DFT results

Formula, Space group, Case, Method, Remark, Result
Rb2NaFeBr6, Immm, spins 120° spiral, PBEsol, -, largest spin moment on one atom 3.755 μB; energy relative to the parallel start -24.51 meV per Fe atom
SrHOF, P63mc, -, mBEEF, doubtful: it includes the strain energy of another functional's geometry, formation energy -2.78 eV/atom
Cu2HgSiS2TeSe, P1, -, HSE06, -, calculated band gap 1.18 eV
ordered ZnGeP0.5As1.5, P1, +2% uniaxial strain along [100], PBEsol, -, volume 22.0 Å³/atom
ordered HgGeP0.5As1.5, C2, -0.5% biaxial strain in the (001) plane, PBEsol, -, "energy relative to the unstrained cell 0.517 meV/atom; mean in-plane stress, positive in tension -0.614 GPa"
SrMoWS6, C2/m, -, HSE06, -, calculated band gap 1.06 eV
Mo2AuSe4, Fd-3m, -, r²SCAN+rVV10, not the ground state, formation energy -0.27 eV/atom
Ag3Cl5, C2/m, "+3% uniaxial strain along [010], other dimensions held", HSE06, -, density of states within about 0.2 eV of the Fermi level 0.176 states/eV per atom
FeGa5, I4/mcm, -, PBEsol, -, lowest optical phonon at the zone centre (negative if imaginary) 52.65 cm⁻¹
PbTa5Ge6, Cmmm, -, HSE06, doubtful: it includes the strain energy of another functional's geometry, formation energy 0.11 eV/atom
SrMgYTaO6, F-43m, on the lattice of BaMgYTaO6, MS2, -, calculated band gap 3.44 eV
NbMoTi2O8, C222, -, r2SCAN, -, spin polarisation near the Fermi level 78.32 %; largest spin moment on one atom 2.188 μB
ScTiNb2Si2, Ima2, -, HSEsol, -, calculated band gap 0.00 eV
Ba3Ga2O6, R-3c, -, PBEsol, -, formation energy -2.39 eV/atom
CsCuAs, C2/m, -1.5% biaxial strain in the (100) plane, HSE12s, -, density of states within about 0.2 eV of the Fermi level 0.310 states/eV per atom
CsMg2Cd2As3, P-4m2, -, rSCAN, doubtful: it includes the strain energy of another functional's geometry, formation energy -0.59 eV/atom